r2SCAN+D3(BJ) gives silicon at the gallium position in TlGaF6 [R-3, rhombohedral] (site fraction 1/4) (remark: doubtful) a total magnetic moment per cell of 0.407 μ_B and a maximum spin magnetic moment on a single atom of 0.033 μ_B. vdW-DF-cx gives the (001) surface plane of Ti3Cu2O [P4132, cubic] (d_slab = 6.6 Å) an electronic DOS in a window of about ±0.2 eV centered on the Fermi energy of 1.030 states/eV per atom. rev-vdW-DF2 predicts that the (10-10) surface of Ag3Sn [P63/mmc] (10.3 Å film) (remark: doubtful: it includes the strain energy of another functional's geometry) has a surface energy of 0.84 J m⁻². r2SCAN predicts that Hf2V3Mo2 [C2/m, monoclinic] has a unit-cell parameter a of 7.728 Å, a b of 4.466 Å, a c lattice constant of 7.020 Å, a calculated density of 10.34 g cm⁻³, a mean NN distance of 2.661 Å and a mean nearest-neighbour (NN) distance of hafnium for a coordination number of 14 of 2.946 Å. PBEsol gives a (110)-cut slab of Ta8Zn (~14 Å thick) an electronic DOS in a window of about ±0.2 eV centered on the Fermi energy of 0.954 states/eV per atom. r2SCAN gives the (010) surface plane of GaAlSSe2 [Cc, monoclinic] (d_slab = 11.5 Å) a theoretical energy band gap of 2.48 eV. HSE06 predicts that the (11-20) surface plane of MgPb2S2Se [P3m1, trigonal] (d_slab = 8.1 Å) has a surface energy of 0.23 J m⁻². PET-OMat-S (machine-learned potential) gives Ti4FeCoIn2 [P-1, triclinic] a B_0 of 97 GPa. PBEsol gives YNi3Si2 [P6/mmm, hexagonal] a theoretical energy band gap of 0.00 eV. HSE06 gives trirutile zinc tantalate a unit-cell parameter a of 4.744 Å and a c lattice constant of 9.190 Å. r2SCAN gives strontium at the tantalum position in Ba2LaTaO6 [R-3, rhombohedral] (site fraction 1/4) an energy of substitution of 9.80 eV. PBEsol gives a neutral vacancy on the strontium sublattice in BaSr2ZnF8 [P2/m, monoclinic] (36-atom cell, μ_i = μ_i(pure element)) a formation energy of 12.17 eV. r2SCAN gives TaNiSi [F-43m, cubic] an electronic DOS in a window of about ±0.4 eV centered on the Fermi energy of 0.712 states/eV per atom. r2SCAN predicts that yttrium at the calcium position in CaCr2O6 [C2/m, monoclinic] (site fraction 1/4) has a total magnetic moment per cell of 9 μ_B and a maximum spin magnetic moment on a single atom of 1.409 μ_B. TASK predicts that the (11-20) surface plane of InTeS2 [R-3m, rhombohedral] (d_slab = 7.5 Å) has a work function of 4.23 eV. r2SCAN predicts that a neutral vacancy on the molybdenum sublattice in MoSiC2 [P-4m2, tetragonal] (32-atom supercell) has an electronic DOS in a window of about ±0.4 eV centered on the Fermi energy of 0.520 states/eV per atom. HSE06 gives Mg2GeSiO6 [P21/c, monoclinic] a theoretical energy band gap of 6.27 eV. EAM (force field) gives Fe5CoPd2Pt2 [Pmm2, orthorhombic] a transverse sound velocity v_t of the polycrystalline aggregate of 2.028 km/s and a θ_D^el of 291.7 K. vdW-DF gives bromine at the carbon position in CV2 [P-3m1, trigonal] (site fraction 1/9) an electronic DOS in a window of about ±0.4 eV centered on the Fermi energy of 0.715 states/eV per atom. HSE06 gives the (100) surface plane of Cd2SSe [Pmmn, orthorhombic] (d_slab = 3.9 Å) a theoretical minimum direct energy gap of 1.861 eV. r2SCAN gives Ru8SiGe3 [Pm, monoclinic] an atomic volume of 13.6 A^3/atom. HSE06 gives the (110) surface plane of La2AuGe [P4/mmm, tetragonal] (d_slab = 5.1 Å) a work function of 3.03 eV. r2SCAN+D4 predicts that Ga6N3P2As [C222, orthorhombic] has an E_form of -0.41 eV/atom. HSE06+D3(BJ) predicts that As4S3O [P1, triclinic] has a highest Gamma-point phonon wavenumber of the calculated cell of 564.1 cm⁻¹.